compound; symmetry; system; functional; remark; result
P21/c ZrO2 with 3.12% of the cations replaced by Sr and 6.25% by Nb; -; stress-free, Zr29Nb2SrO64 SQS supercell, one configuration; DFT-LDA; -; "ε_r^S (static, mean) 20.5; minimum principal value of the static relative permittivity tensor at fixed strain 16.4; middle principal static relative permittivity at fixed strain 21.6; highest principal static relative permittivity at constant strain 23.6"
rhodium metal; Fm-3m; stretched along [111] with all other stress components relaxed to a constant 4 GPa hydrostatic pressure, stress and strain in excess of their hydrostatic values; RPBE; past the first instability in r2SCAN; "tensile Cauchy stress σ at a strain of 10% 30.3 GPa; tensile Cauchy stress σ at a strain of 12.5% 33.7 GPa; tensile Cauchy stress σ at a strain of 15% 35.9 GPa; tensile Cauchy stress σ at a strain of 17.5% 37.3 GPa; tensile Cauchy stress σ at a strain of 20% 38.0 GPa; tensile Cauchy stress σ at a strain of 22.5% 38.0 GPa"